Task: estimate the HSE06 result for Fe2Co4ZnSi in P4/mmm (1 + 1 superlattice) (remark: doubtful: it includes the strain energy of another functional's geometry).
Answer: formation energy -0.30 eV atom⁻¹